At the r2SCAN meta-GGA level, orthorhombic C3 Hf3 N3 Sc2 Zr1 (space group Pmma) shows a formation energy from the elements of -1.60 eV per atom.
At the r2SCAN+U level, monoclinic O6 Te1 W1 (space group P21/c) shows a density of 7.01 g/cm³ and a signed distance to the hull of all other phases (positive above) of 18 meV/atom.
According to r2SCAN meta-GGA, monoclinic Cu1 Lu15 O56 Ti16 (space group C2/m) has a computed electronic band gap of 0.83 eV.
According to r2SCAN meta-GGA, RbBa4Nb13O22 (space group I4mm) has a bulk modulus K of 179 GPa.
At the DFT (PBEsol) level, the (100) surface of TaGa2Si (space group Cmmm) (remark: perhaps lowered by a distortion) shows a surface energy σ of 0.77 J/m².
At the r2SCAN meta-GGA level, hexagonal Co3 Ga1 Ge2 (space group P6/mmm) shows a maximum on-site magnetic moment of 0.92 μ_B, a magnetisation μ_0M of 0.00 T, a spin polarization ratio at the Fermi energy (absolute value) of 0.00 % and an E(lowest non-FM order) − E(FM) of -18 meV per magnetic atom.
In experiments on Al1 O3 Y1 (orthorhombic, Pnma), the density is 5.35 g/cm³ (single crystal, undoped). At the r2SCAN meta-GGA level, orthorhombic Al1 O3 Y1 (space group Imma) shows a density of 5.38 g/cm³ and a cohesive energy (E_coh) of 6.86 eV per atom.
According to HSE06 with spin-orbit coupling, cubic In5 Li1 S4 Se4 (space group F-43m) has a ΔE_g (smallest vertical gap minus band gap, HSE06 with SOC) of 0.09 eV and a spin–orbit lowering of the HSE06 gap E_g of 0.07 eV.